When an O atom (bonded to 3 In and 1 Zn; 2.60 Å from the defect) at interstitial H (charge -1; as H on metal; nearest metals Zn at 1.8 Å, In at 1.9 Å, In at 2.8 Å, Ga at 2.8 Å and In at 3.1 Å) in amorphous InGaZnO4 of low density (5.24 g/cm³) is calculated with r2SCAN meta-GGA (remark: not checked against measurements; a learned potential made the glass; usually not the lowest form at this charge; without the cell's charged background, about 0.2 eV higher per unit of positive charge; with the core hole its sign may differ), the initial-state O 1s core-level binding energy shift relative to the O average in the defect-free film is -0.23 eV and the O 1s binding energy shift without final-state effects, relative to the same atom in the absence of the defect is -0.17 eV.